First-principles data

## clean Si-Co-Si trilayer-terminated CoSi2(111), surface Si atom (bonded to 3 Co and Si, and to N of the adsorbate; 0.1 Å above the adsorbate-free surface's top heavy atom) beside reacted SiH2(NHtBu)2 (split into C8H21N2Si (on Co and Si) and H (on Co and Si)), coverage = 0.91/nm2
r2SCAN on r2SCAN+rVV10 geometries results
remark: other products may be lower
net Bader charge of the silicon atom in the ground state: 0.93 e
final-state Bader charge of Si, including the core-hole charge: 0.07 e

## transition state of the first step of aqueous silicon–nitrogen bond cleavage by OH⁻ in the silicon nitride model compound Si(NH2)F2–NH2, 3 further explicit waters, etchant at 1 mol/L, associative path; at this point: Si-O forms and H transfer
ωB97M-V/SMD//B3LYP-D4 results
Wiberg index of the scissile Si–N bond to the leaving group: 0.82
charge of the central Si in Knizia's intrinsic atomic orbital scheme: 1.95 e
leaving-nitrogen IAO charge: -1.04 e
bond order (Wiberg) of the nascent Si–O bond: 0.05

## corundum (Al2O3), Au_i, μ_tot(q = +1) = 0 μB, μ_tot(q = 0) = 1 μB, q = 0 in a metastable atomic configuration
DD-r2SCAN results
remark: one charge is never the lowest (negative U); it has rearranged away from the named sites; such values missed their lab check
reorganisation energy λ for q = +1, starting at the q = 0 equilibrium geometry: 2.30 eV
Huang–Rhys factor in charge state +1, starting from the geometry of charge state 0: 62
ħΩ (charge +1, +1/0 configuration coordinate): 33 meV
ħΩ (charge 0, +1/0 configuration coordinate): 30 meV
FWHM at 0 K of the luminescence from hole capture by a centre of charge 0: 0.68 eV

## amorphous Ga2O3, Ga atom (bonded to 5 O; to 4 O without the defect; 3.34 Å from the defect) at an O vacancy holding one H (charge -1; as H on metal; the missing O was bonded to 3 Ga; nearest metals Ga at 1.6 Å, Ga at 1.6 Å, Ga at 2.1 Å, Ga at 3.3 Å and Ga at 3.4 Å)
r2SCAN meta-GGA results
remark: such values missed their lab check; a learned potential made the glass; metals trap two of the electrons, and in HSE06 such forms are almost never as stable as charge +1
⁷¹Ga NMR quadrupolar coupling parameter C_Q: 11.0 MHz
electric field gradient asymmetry parameter: 0.58

## wurtzite AlN doped with 16.7% B on the cation sites, (0001) film, +2% biaxial strain, one Al40B8N48 SQS
r2SCAN+rVV10 results
mean q_B(Al): 2.50 e
mean q_B(B): 2.17 e
mean q_B(N): -2.44 e

## gaseous RuMe⁻, anion of: methylruthenium
ωB97M-V//ωB97X-D3(BJ) results
remark: spin-contaminated
multiplicity of the electronic ground state: 3

## free-standing hexagonal BN monolayer with one N atom replaced by Y
HSE06 hybrid DFT results
remark: the same atoms are lower as another defect; such values missed their lab check
(0/1+) CTL above the VBM: 2.17 eV
ε(+1/0) vs. vacuum: -4.40 eV

## β-Si3N4(0001) with 6.0 NH2 and 6.0 NH per nm², band of the bend of NH bonded to two Si (the higher in wavenumber of 2 such; one mode per cell) at the reacting site before the step N-H* + Hf(NMe2)4 → N-Hf(NMe2)3* + HNMe2, 1.5 nm² cell
DFT (PBEsol) results
remark: not checked against measurements
surface-normal component of the infrared intensity per cell: 11 km/mol

## electron-induced heterolytic cleavage TaH2Cl2 → TaH2Cl⁺ + Cl⁻ in the gas phase
B2GP-PLYP-D3(BJ)//ωB97X-D3(BJ) results
remark: not checked against measurements
thermochemical onset at 0 K: 9.27 eV

## vapor-phase conversion of TiBr4 and Al(C2H5)3 into Ti(C2H5)Br3 and Al(C2H5)2Br by exchange of ligands
ωB97X-D3(BJ) results
singlet TS entropy with respect to the isolated reactants (step 2 of 2, 298 K, 1 bar): -186.6 J/(mol K)
zero-point vibrational energy (ZPVE) of the transition state relative to the separated reactants for singlet step 2 of 2: 5.2 kJ/mol

## amorphous Ga-Zn oxide (Ga:Zn = 5:1), H atom (neighbours Ga at 1.59 Å (which has 3 O), Ga at 1.86 Å (3 O); nearest O at 2.35 and 2.47 Å) at an O vacancy holding one H (charge 0; as H on metal; the missing O was bonded to 3 Ga; nearest metals Ga at 1.8 Å, Ga at 1.9 Å, Ga at 2.3 Å, Ga at 2.9 Å and Ga at 3.3 Å)
LAK on r2SCAN geometries results
remark: not checked against measurements; a learned potential made the glass; this form is never the stable one in HSE06
¹H a_iso: -1.8 MHz
smallest-magnitude eigenvalue of the ¹H hyperfine matrix: 0.9 MHz
¹H A-tensor principal value (middle by absolute value): -2.9 MHz
A_max(¹H) (hyperfine principal value of largest magnitude): -3.4 MHz

## CH3Cl/RuAl(100) (Al-terminated)
detailed balance with unit sticking on optB88-vdW//rev-vdW-DF2 results
remark: the same calculation in rev-vdW-DF2 missed its lab check on binding energies
log10(k_des/s⁻¹) at 200 °C: 10.8
log10(k_des/s⁻¹) at 300 °C: 11.3
log10(k_des/s⁻¹) at 400 °C: 11.7

## SiO2 (amorphous, 4.1 surface OH per nm²), C atom (in C8H11O2Si; bonded to 3 H and O; one of 2 alike) of the adsorbed product of the step O-H* + SiPh(OMe)3 → O-SiPh(OMe)2* + MeOH, coverage = 0.69/nm2
HSE06 ΔSCF on r2SCAN+rVV10 geometries results
remark: not checked against measurements; one small patch, and a learned potential made the glass; the surface is metastable, as it has a lower form; the product may have lower forms
core-level C 1s binding-energy shift (relative to C bonded to 3 H and O in gaseous SiPh(OMe)3): 0.26 eV

## substitutional fluorine impurity (F_O) in an amorphous oxide of In and Zn in the atomic ratio 2:1, n-type limit (E_F at the CBM), ½F2 and ½O2 reservoirs, O site with pre-defect bonds to In of 2.13, 2.17, 2.18 and 2.24 Å
HSE06 hybrid DFT results
remark: a learned potential made the glass; not checked against measurements; one site in one model
E_form, charge state +1: -1.61 eV

## organosilicate glass (SiCOH) with two methyl groups to three Si (modelled as Si27C18O45H54), one NH3 molecule, at one cell's bottleneck, centred 1.74 Å from the nearest atom of the undisturbed glass, closest contact H to H 2.08 Å, at the transition state
r2SCAN+rVV10 results
remark: the glass is a bond-switching model; a lower path may be missing; the top is approximate, as no saddle converged
rigid-host harmonic frequency ω of guest mode 7 (in descending order of frequency): 360 cm^-1
rigid-host harmonic frequency ω of guest mode 8 (in descending order of frequency): 280 cm^-1
rigid-host harmonic frequency ω of guest mode 9 (in descending order of frequency): 190 cm^-1
rigid-host harmonic frequency ω of guest mode 10 (in descending order of frequency): 150 cm^-1
rigid-host harmonic frequency ω of guest mode 11 (in descending order of frequency): 140 cm^-1

## oxygen interstitial defect in amorphous In-Ga-Zn oxide of metal composition In:Ga:Zn = 4:2:3, Fermi energy at E_C, chemical potential set by ½O2
r2SCAN meta-GGA results
remark: a learned potential made the glass; not checked against measurements, and a related check on crystals missed
standard deviation of the site-dependent formation energy for the charge state q = 0: 0.15 eV
standard deviation of the site-dependent formation energy for the charge state q = -2: 0.49 eV

## bare Mo(110) surface, ordered monolayer of the thiol C11H24S (R-SH → RS* + ½ H2, R = undecyl)
rev-vdW-DF2 results
remark: not checked against measurements; a small difference, which magnifies errors
energy change per molecule added on taking the packing density from 3.58 to 4.09 per nm² (negative if energy is released): -3.0 eV
energy change per molecule added on taking the packing density from 4.09 to 4.77 per nm² (negative if energy is released): -2.9 eV

## amorphous InGaZnO4 with a low mass density of 5.53 g cm⁻³, In atom (bonded to 6 O at 2.08 to 2.56 Å), defect-free quenched configuration #5
LAK on r2SCAN geometries results
remark: such values missed their lab check, which had only other elements; a learned potential made the glass
¹¹⁵In quadrupolar coupling constant C_Q: -287 MHz

## short-circuited metal-ferroelectric-metal capacitor of P4mm PbTiO3(001) with SrO-terminated SrRuO3(001) as the metal, 17 cation planes thick, ending in TiO2, cubic perovskite SrRuO3 strained to fit the film, abrupt single-domain model, with Hf in place of all the outermost cations at its top interface, at the top electrode
RPBE on r2SCAN+rVV10 geometries results
remark: the same calculation in r2SCAN+rVV10 missed its lab check; sensitive to spin; a band edge is near the Fermi level in r2SCAN+rVV10, so carriers may spill into the film; carriers spilled into the film in r2SCAN+rVV10, so barriers and fields reflect a pinned band edge, not the interface; includes any change in the interface's bonding
change in electron barrier height on polarisation reversal (pointing away from the electrode minus towards it): 0.83 eV

## a 5-layer stack of H-MoTe2 in AbA BcB AbA BcB AbA stacking, sites lettered from the bottom, anions in capitals
HSE06 on r2SCAN+rVV10 geometries results
remark: not checked against measurements
calculated band gap: 1.34 eV

## dissociation of adsorbed CpH into adsorbed Cp and H on Ir(211)
rev-vdW-DF2 results
C–H distance in the transition state, breaking bond: 1.46 Å
TS imaginary mode frequency with a frozen slab (absolute value): 663 cm^-1
Bader charge on the adsorbate in the transition state (net): -0.07 e
zero-point vibrational energy correction to the forward reaction barrier: -0.14 eV

## amorphous La2O3 on amorphous HfO2, Hf atom (bonded to 7 O at 1.94 to 2.76 Å; 0.8 Å into the amorphous HfO2 from the interface) in a stack
PBEsol ΔSCF on HSE06 geometries results
remark: atoms' shifts narrowly missed their lab check; one small model of the interface; the frozen core made Hf's shifts 21% too large in test molecules
hafnium 4f binding energy minus its average over the interior of the amorphous HfO2 layer: -0.30 eV
ΔE_B(Hf 4f, initial state) relative to the amorphous HfO2 interior mean: -0.28 eV
final-state screening component of the Hf 4f XPS shift from the mean line in the bulk-like region of the amorphous HfO2: -0.02 eV

## CaSi [Cmcm], 0.2 at.% excess Ca
PBEsol + transition-state theory with r2SCAN vibrations results
remark: the same calculation in r2SCAN missed its lab check on diffusion in compounds; a lower path may exist
Arrhenius activation energy of the a-axis net-transport diffusion coefficient (not the tracer one) of Si at 300 °C: 2.86 eV
log10 of the mass-transport (non-tracer) diffusion coefficient of Si along the a axis in cm²/s at 100 °C: -40.6
log10 of the mass-transport (non-tracer) diffusion coefficient of Si along the a axis in cm²/s at 300 °C: -27.0
log10 of the mass-transport (non-tracer) diffusion coefficient of Si along the a axis in cm²/s at 400 °C: -23.3

## the Si adatom on Si-terminated R-3m CaSi2(0001), ideal cut, lowest-energy termination
DFT (PBEsol) results
remark: the same calculation in r2SCAN missed its lab check on pure metals' adatoms; this ideal face wouldn't be stable in equilibrium
hopping barrier: 0.88 eV